compound  symmetry  system  theory  result  experiment
AlB2-type ZrB2  -  -  r2SCAN  crystal density 6.07 g/cm3; energy relative to the most stable decomposition products -279 meV per atom; cohesive energy per atom 7.09 eV per atom; density of states at the Fermi level 0.09 per eV per atom  density = 6.08 g/cm³, cohesive energy = 6.9983 eV per atom (derived from formation enthalpy at 298 K)
Na3Cd2In9(130) slab  Immm, No. 71  -  r²SCAN+rVV10  surface formation energy 0.64 J m⁻²  -
Sr2Rh3Zn  R-3m, No. 166  -  r2SCAN  root-mean-square Fermi speed ⟨v_F²⟩^(1/2) 3.81 10⁵ m/s; ωp,a 3.53 eV; plasma frequency along the b axis 3.53 eV; ħω_p,c 1.90 eV  -
Nb3Te2  I4/mmm, No. 139  -  optB86b-vdW  calculated bandgap energy 0.00 eV  -
As2S5  Fdd2, No. 43  -  the Bethe-Salpeter equation for an X-ray absorption spectrum (on r²SCAN's bands)  BSE-calculated cross-section σ at the first peak of the sulfur K-edge NEXAFS spectrum 0.54 Mb  -
Pt2Se3  C2/m, No. 12  -  r2SCAN  crystal density 9.69 g/cm3; energy relative to the most stable decomposition products 144 meV per atom; cohesive energy per atom 4.08 eV per atom; density of states at the Fermi level 0.25 per eV per atom  -
monoclinic Cu2GeS3  Cc  -  an optimally tuned hybrid (PBE-based, with a spin-orbit correction)  calculated smallest vertical gap minus fundamental gap at the optimally tuned hybrid level 0.00 eV  -
ScGaO3  C2/m  wavelength: 193, thickness: 2000, diameter: 50, bias: 3, gap: HSE06, bands: semilocal  AMSET (on r²SCAN's bands)  μe in the photodiode 112.1 cm²/(V s); mobility μp of holes in the photodiode material 4.4 cm²/(V s)  -